[r2SCAN+rVV10] amorphous In2O3, reaction In-O + H2 → In-H + H-O of one molecule with one In-O bond, at one 2.11 Å bond picked for a low transition state, with the attacked In bonded to 5 O, and the leaving O to 4 In at angles of 105°, 109° and 121° to the bond, in the product (remark: a learned potential made the glass; other bonds change too; reducing the cations instead may be far more favourable; the molecule falls apart with no barrier; the attacked bond doesn't fully break): distance between the attacked In and the leaving O = 2.21 Å, In(attacked)–H(attacking, from the molecule) distance = 1.99 Å, attacking hydrogen–transferred hydrogen separation = 2.10 Å, distance between the leaving O and the transferred H = 0.98 Å